Formula & Symmetry & Case & Theory & Work function φ [eV] \\
\hline
(11-20) EuZn2P2 surface & P-3m1 & t_film = 8.0 Å & PBEsol & 3.22 \\